First-principles data

Q: What does r²SCAN+rVV10 give for a surface Ru atom (bonded to 6 Al and 4 Ru, and to C of the adsorbate; 0.2 Å above the adsorbate-free surface's top heavy atom) beside reacted CF3 (split into CF (on Ru) and 2 × F (on Al and Ru)) on clean RuAl(110) slab (adsorbed at an areal density of 1.00/nm²) (remark: other products may be lower)?
A: The minimum bond distance r$_{min}$(Ru–Al) is 2.54 angstrom, the longest Ru-Al bond distance is 2.77 angstrom, the d$_{min}$(Ru–Ru) is 3.03 angstrom, the largest bonded Ru–Ru distance is 3.15 angstrom and the Ru(surface)-C(adsorbate) bond distance is 1.73 angstrom.